- cadmium nickel oxide (Cd2Ni3O8) (C2/m, #12): r²SCAN+U calculated VBM–CBM gap 0.9 eV
- Cd2SnO4 (Pbam), (010) surface: r2SCAN surface energy per unit area 1.1 J m⁻²